r²SCAN predicts that AgAlS₂ (silver thioaluminate) (Pna2₁, orthorhombic) (-1.5% strain applied along the [001] axis) has a strain energy per atom of 1.230 meV/atom and an axial stress under uniaxial loading (tensile positive) of -1.213 GPa.
PBEsol predicts that Ag5Au2 (I4/mmm) (-1% biaxial strain in the (100) plane) has a strain energy per atom of 2.304 meV/atom and an average of the two in-plane principal stresses (tension taken as positive) of -2.241 GPa.
PET-MAD-S 1.6 (machine-learned potential) gives ScInSi2O7 (Imma) (-3% biaxial strain in the (001) plane) a strain energy per atom of 30.61 meV/atom and an average of the two in-plane principal stresses (tension taken as positive) of -18.33 GPa.
MACE-MPA-0 (machine-learned potential) predicts that Au₃Ca₂Ga₄Ni (P4̄m2, tetragonal) ((100) in-plane biaxial strain of +2.4%) has a strain energy per atom of 5.216 meV/atom and an average of the two in-plane principal stresses (tension taken as positive) of 1.613 GPa.
LDA gives In2SbAs (P-4m2) (-1% uniaxial strain along [110]) a strain energy per atom of 0.305 meV/atom and an axial stress under uniaxial loading (tensile positive) of -0.373 GPa.
EAM (force field) predicts that PdPtTa₆ (Pm3̄, cubic) (ε = +1.6% along [111], all other strain components zero) has a strain energy per atom of 3.085 meV/atom and an axial stress under uniaxial loading (tensile positive) of 3.408 GPa.
SevenNet-l3i5 (machine-learned potential) predicts that a 2D form of SSeTi (uniaxial strain of +4% in the sheet plane, transverse to the shortest primitive vector) has a strain energy per atom of 9.434 meV/atom and a uniaxial stress (tension positive) of 2.144 N/m.
PET-OMat-S (machine-learned potential) gives Al₆AsIn₂PSb₆ (Cm, monoclinic) (-4.5% biaxial strain in (001), no Poisson relaxation) a strain energy per atom of 48.92 meV/atom and an average of the two in-plane principal stresses (tension taken as positive) of -6.410 GPa.
PBEsol predicts that Ge₅Sn₂Te₇ (R3̄m, rhombohedral) (+1% strain applied along the [0001] axis) has a strain energy per atom of 0.502 meV/atom and an axial stress under uniaxial loading (tensile positive) of 0.580 GPa.
PET-OMat-S (machine-learned potential) gives Co₃GeRuSi₃ (R3, rhombohedral) (-3% biaxial strain in (0001), no Poisson relaxation) a strain energy per atom of 32.66 meV/atom and an average of the two in-plane principal stresses (tension taken as positive) of -15.88 GPa.
EAM (force field) predicts that Pt5Ag3 (Amm2) (-1% biaxial strain in the (001) plane) has a strain energy per atom of 2.604 meV/atom and an average of the two in-plane principal stresses (tension taken as positive) of -2.665 GPa.
LDA predicts that AlGa₄NP₄ (R3m, rhombohedral) ((0001) in-plane biaxial strain of -3%) has a strain energy per atom of 22.41 meV/atom and an average of the two in-plane principal stresses (tension taken as positive) of -6.964 GPa.
SG4 gives AlAuSc (P6̄2c, hexagonal) ((101̄0) in-plane biaxial strain of -0.8%) (remark: doubtful: the k-mesh, or the interpolation on it, may be too coarse) a strain energy per atom of 1.506 meV/atom.
MACE-MPA-0 (machine-learned potential) predicts that HfInPd₂ (P4/mmm, tetragonal) ((001) in-plane biaxial strain of +1.6%) has a strain energy per atom of 4.786 meV/atom and an average of the two in-plane principal stresses (tension taken as positive) of 2.599 GPa.
PBEsol gives NiPbH6 (R-3m) (-2.4% biaxial strain in the (10-10) plane) a strain energy per atom of 3.151 meV/atom and an average of the two in-plane principal stresses (tension taken as positive) of -2.355 GPa.
MACE-MPA-0 (machine-learned potential) gives monoclinic FeNbO4 (P2/c) (+2% biaxial strain in the (001) plane, other dimensions held) a strain energy per atom of 10.90 meV/atom and an average of the two in-plane principal stresses (tension taken as positive) of 7.317 GPa.
MEAM (force field) predicts that Pd7Al3 (C2/m) (-2.4% biaxial strain in the (010) plane) has a strain energy per atom of 11.23 meV/atom and an average of the two in-plane principal stresses (tension taken as positive) of -5.790 GPa.
PBEsol predicts that S₄SeSn₈Te₃ (C2/m, monoclinic) (-1% strain applied along the [001] axis) has a strain energy per atom of 0.465 meV/atom and an axial stress under uniaxial loading (tensile positive) of -0.543 GPa.
SevenNet-0 (machine-learned potential) gives hexagonal diterbium trioxide ((0001) in-plane biaxial strain of -1%) a strain energy per atom of 2.356 meV/atom and an average of the two in-plane principal stresses (tension taken as positive) of -2.766 GPa.
r²SCAN predicts that Al₄AsGa₃P₆ (R3m, rhombohedral) ((0001) in-plane biaxial strain of +2.4%) has a strain energy per atom of 14.12 meV/atom and an average of the two in-plane principal stresses (tension taken as positive) of 4.454 GPa.
MACE-MPA-0+D3(BJ) (machine-learned potential) predicts that In₂SSn (I4̄2d, tetragonal) ((001) in-plane biaxial strain of +1.5%) has a strain energy per atom of 2.169 meV/atom and an average of the two in-plane principal stresses (tension taken as positive) of 0.763 GPa.
GFN1-xTB (tight binding) gives Al₂In₃P₅ (R3m, rhombohedral) ((112̄0) in-plane biaxial strain of -1%) a strain energy per atom of 1.802 meV/atom and an average of the two in-plane principal stresses (tension taken as positive) of -1.218 GPa.
LDA predicts that tetragonal potassium metaniobate (under +1.8% shear between [110] and [001]) has a strain energy per atom of 1.004 meV/atom and a shear stress of 1.608 GPa.
PBEsol predicts that Ba₃O₉SrTa₂ (P6₃/m, hexagonal) ((0001) in-plane biaxial strain of +0.8%) has a strain energy per atom of 0.948 meV/atom and an average of the two in-plane principal stresses (tension taken as positive) of 1.298 GPa.
PET-OMat-S (machine-learned potential) predicts that V6MoFe (P4/mmm) (+0.8% biaxial strain in the (001) plane) has a strain energy per atom of 1.725 meV/atom and an average of the two in-plane principal stresses (tension taken as positive) of 2.589 GPa.
MACE-MPA-0 (machine-learned potential) predicts that NiPt₂Ta (I4/mmm, tetragonal) (+3% strain applied along the [001] axis) has a strain energy per atom of 10.32 meV/atom and an axial stress under uniaxial loading (tensile positive) of 7.594 GPa.
PET-MAD-S 1.6 (machine-learned potential) gives PbSe₅Sn₄ (I4/m, tetragonal) (+1.2% strain applied along the [100] axis) a strain energy per atom of 0.866 meV/atom and an axial stress under uniaxial loading (tensile positive) of 0.855 GPa.
r²SCAN gives CuInSe₃SnTe (P1, triclinic) (+2.4% strain applied along the [010] axis) a strain energy per atom of 1.355 meV/atom and an axial stress under uniaxial loading (tensile positive) of 0.683 GPa.
SevenNet-0 (machine-learned potential) predicts that CdMg₇S₆Se₂ (P3m1, trigonal) ((0001) in-plane biaxial strain of +1%) has a strain energy per atom of 1.432 meV/atom and an average of the two in-plane principal stresses (tension taken as positive) of 0.925 GPa.
PBEsol predicts that scheelite lutetium vanadate (+1.6% biaxial strain in (001), no Poisson relaxation) has a strain energy per atom of 6.303 meV/atom and an average of the two in-plane principal stresses (tension taken as positive) of 5.876 GPa.
Stillinger-Weber (force field) gives Cd₂Hg₂S₃Se (Pm, monoclinic) ((010) in-plane biaxial strain of -1.5%) a strain energy per atom of 4.217 meV/atom and an average of the two in-plane principal stresses (tension taken as positive) of -1.769 GPa.
HSE06 gives Mn3Sn2 (Pnma) (+3.6% shear strain between [100] and [010]) (remark: doubtful) a strain energy per atom of 3.069 meV/atom and a shear stress of 1.343 GPa.